Calculations on orthorhombic Al2CuTa in Fmmm with PET-OMat-S (machine-learned potential) yield a volume of 15.5 Å³/atom.